At the rev-vdW-DF2 level, the band of the Si-O stretch of OH bonded to Si (mixed with the bend of OH bonded to Si; the 3rd highest in wavenumber of 3 such; one mode per cell) at the reacting site after the step O-H* + O-Ru(C5H5)* → (O)2Ru* + CpH (earlier: RuCp2 binds at O-H and loses Cp as CpH) on amorphous SiO2 with 4.1 OH/nm² (cell area 1.5 nm²) (remark: one small patch, and a learned potential made the glass; the product may have lower forms) shows a mean length of the bonds involved in the stretch of 1.629 Å.
According to r²SCAN+rVV10, the band of the Si-O stretch of O bonded to Ga and Si (one mode per cell) at the reacting site before the step O-H* + O-SiH2(NEt2)* → (O)2SiH2* + HNEt2 (earlier: SiH2(NEt2)2 binds at O-H and loses NEt2 as HNEt2) on amorphous InGaZnO4 with 6.9 OH/nm² (cell area 1.2 nm²) (remark: one small patch, and a learned potential made the glass) has a mean length of the bonds involved in the stretch of 1.621 Å, an interatomic force constant along the bond axis, from the Cartesian Hessian of 27.9 eV/Å² and a relative contribution of the named vibration to the band of 58 %.
According to r²SCAN+rVV10, the band of the symmetric N-H stretch of weakly hydrogen-bonded NH2 bonded to Si (one mode per cell) at the reacting site after the step N-H* + Si(nPr)(OMe)3 → N-Si(nPr)(OMe)2* + MeOH on (0001) surface of β-Si3N4 bearing 6.0 NH2 and 6.0 NH per square nanometer (cell area 1.5 nm²) (remark: the product may have lower forms) has a mean length of the bonds involved in the stretch of 1.013 Å, an interatomic force constant along the bond axis, from the Cartesian Hessian of 41.4 eV/Å² and a H-bond distance from H to the acceptor N or O of 2.50 Å.